First-principles data

AuCu3-type YIn$_3$, 4 GPa by DFT (r2SCAN) (remark: doubtful) -> average Fermi velocity 7.126 10⁵ m/s
hexagonal-diamond Ge, 2H diamond input geometry by PET-OMAD-S (machine-learned potential) -> G$_{VRH}$ 41.87 GPa, modulus of elasticity (Hill average) 102.0 GPa, elastic modulus C$_{11}$ 119.8 GPa, elastic modulus C$_{12}$ 33.96 GPa, elastic modulus C$_{13}$ 26.68 GPa, elastic modulus C$_{33}$ 129.0 GPa [measured: Ge (Fd-3m): Young's modulus 141 GPa (orientation average); Ge (diamond cubic, Fd-3m): shear modulus 52 GPa (300 K, square root of c44(c11-c12)/2 from single-crystal constants)]
NbSiAs in P4/nmm, no. 129 by DFT (r2SCAN) -> c-axis resistivity–mean free path product 60.67 10⁻¹⁶ Ω m²
rutile OsO$_2$, 2.5 GPa by DFT-PBEsol -> calculated band gap 0.0 eV